Q³ α-cristobalite SiO2(101) surface (4.9 SiOH nm⁻²), band of the C-H stretch of CH bonded to two C and Hf (8 modes per cell) at the reacting site after the step O-H* + Hf(MeCp)2Me(OMe) → O-Hf(MeCp)2Me* + MeOH, 1.6 nm² cell by GGA-PBEsol (remark: not checked against measurements; the product may have lower forms) => infrared intensity (per cell, field normal to the surface) 15 km/mol